Calculations on triclinic InPO4·H2O [P-1] with DFT-r2SCAN yield a mean Bader charge (In) of 2.13 e, a mean Bader charge (H) of 0.65 e, a mean Bader charge (P) of 3.88 e and a mean Bader charge (O) of -1.46 e.
Calculations on tetragonal Sr2Fr3F7 [I4/mmm] with DFT-r2SCAN yield a mean Bader charge (Fr) of 0.92 e, a mean Bader charge (Sr) of 1.69 e and a mean Bader charge (F) of -0.88 e.
With DFT-r2SCAN, we obtain for GdZn3As3 [P63/mmc] a mean Bader charge (Gd) of 1.70 e, a mean Bader charge (Zn) of 0.59 e and a mean Bader charge (As) of -1.16 e.
With DFT-r2SCAN, we obtain for Rb2LiPO4 [Cmc21] a mean Bader charge (Rb) of 0.87 e, a mean Bader charge (Li) of 0.89 e, a mean Bader charge (P) of 3.84 e and a mean Bader charge (O) of -1.62 e.
Calculations on orthorhombic Cu2GeTe3 [Fdd2] with r2SCAN+rVV10 yield a mean Bader charge (Cu) of 0.19 e, a mean Bader charge (Ge) of 0.40 e and a mean Bader charge (Te) of -0.26 e.
Calculations on trigonal ScMgTlCl6 [P-31c] with r2SCAN+rVV10 yield a mean Bader charge (Tl) of 0.80 e, a mean Bader charge (Mg) of 1.74 e, a mean Bader charge (Sc) of 2.02 e and a mean Bader charge (Cl) of -0.76 e.
With r2SCAN+U+rVV10, we obtain for triclinic C12H24Ba2Cl2N4NiO18 [P-1] a mean Bader charge (Ba) of 1.72 e, a mean Bader charge (Ni) of 1.35 e, a mean Bader charge (C) of 0.99 e, a mean Bader charge (O) of -1.26 e, a mean Bader charge (N) of -1.30 e and a mean Bader charge (H) of 0.53 e.
With DFT-r2SCAN, we obtain for tetragonal RuVNbTa [P4mm] a mean Bader charge (Ta) of 0.45 e, a mean Bader charge (Nb) of 0.52 e, a mean Bader charge (V) of 0.30 e and a mean Bader charge (Ru) of -1.27 e.
Calculations on orthorhombic Ga9Co4Ti11 [Cmmm] with DFT-r2SCAN yield a mean Bader charge (Ti) of 1.15 e, a mean Bader charge (Co) of -1.30 e and a mean Bader charge (Ga) of -0.83 e.
With r2SCAN+U, we obtain for rhombohedral Ni4RaO8 [R-3m] a mean Bader charge (Ra) of 1.74 e, a mean Bader charge (Ni) of 1.48 e and a mean Bader charge (O) of -0.96 e.
Calculations on tetragonal AlGaHgS4 [I-4] with DFT-r2SCAN yield a mean Bader charge (Hg) of 0.62 e, a mean Bader charge (Ga) of 1.33 e, a mean Bader charge (Al) of 2.34 e and a mean Bader charge (S) of -1.07 e.
Calculations on TiVCAs [P-3m1] with DFT-r2SCAN yield a mean Bader charge (Ti) of 1.58 e, a mean Bader charge (V) of 1.36 e, a mean Bader charge (C) of -1.89 e and a mean Bader charge (As) of -1.06 e.
Calculations on monoclinic PuPbBr6 [C2/m] with r2SCAN+rVV10 yield a mean Bader charge (Pb) of 1.24 e, a mean Bader charge (Pu) of 2.06 e and a mean Bader charge (Br) of -0.55 e.
Calculations on AgCu2TeS [P21/m] with DFT-r2SCAN yield a mean Bader charge (Ag) of 0.34 e, a mean Bader charge (Cu) of 0.38 e, a mean Bader charge (Te) of -0.27 e and a mean Bader charge (S) of -0.82 e.
With DFT-r2SCAN, we obtain for CaYCo4Ge4 [P4/mmm] a mean Bader charge (Ca) of 1.39 e, a mean Bader charge (Y) of 1.73 e, a mean Bader charge (Co) of -0.24 e and a mean Bader charge (Ge) of -0.54 e.
Calculations on cubic Ti4GaSe4S4 [F-43m] with DFT-r2SCAN yield a mean Bader charge (Ga) of 1.10 e, a mean Bader charge (Ti) of 1.71 e, a mean Bader charge (Se) of -0.94 e and a mean Bader charge (S) of -1.05 e.
Calculations on trigonal FeMnRb2H6 [P-3m1] with DFT-r2SCAN yield a mean Bader charge (Rb) of 0.80 e, a mean Bader charge (Mn) of 1.03 e, a mean Bader charge (Fe) of 0.46 e and a mean Bader charge (H) of -0.52 e.
Calculations on PdAg3Au2 [P6/mmm] with DFT-r2SCAN yield a mean Bader charge (Pd) of -0.06 e, a mean Bader charge (Ag) of 0.17 e and a mean Bader charge (Au) of -0.23 e.
Calculations on hexagonal VScC2 [P6_3/mmc] with DFT-r2SCAN yield a mean Bader charge (Sc) of 1.66 e, a mean Bader charge (V) of 1.34 e and a mean Bader charge (C) of -1.50 e.
With DFT-r2SCAN, we obtain for hexagonal RuCo3Hf2 [P6_3/mmc] a mean Bader charge (Hf) of 1.48 e, a mean Bader charge (Co) of -0.55 e and a mean Bader charge (Ru) of -1.31 e.
With DFT-r2SCAN, we obtain for rhombohedral U3CaNa4N8 [R-3m] a mean Bader charge (Na) of 0.84 e, a mean Bader charge (Ca) of 1.47 e, a mean Bader charge (U) of 2.46 e and a mean Bader charge (N) of -1.53 e.
With r2SCAN+rVV10, we obtain for triclinic C8H3B2Br4MnO3 [P-1] a mean Bader charge (Mn) of 1.05 e, a mean Bader charge (H) of 0.12 e, a mean Bader charge (B) of 1.89 e, a mean Bader charge (C) of 0.10 e, a mean Bader charge (O) of -1.20 e and a mean Bader charge (Br) of -0.60 e.
Calculations on trigonal SnZrHfC [P-3m1] with DFT-r2SCAN yield a mean Bader charge (Hf) of 1.65 e, a mean Bader charge (Zr) of 1.60 e, a mean Bader charge (Sn) of -1.00 e and a mean Bader charge (C) of -2.25 e.
With r2SCAN+rVV10, we obtain for tetragonal PuRa2S6 [P4_2/nmc] a mean Bader charge (Ra) of 1.54 e, a mean Bader charge (Pu) of 1.95 e and a mean Bader charge (S) of -0.84 e.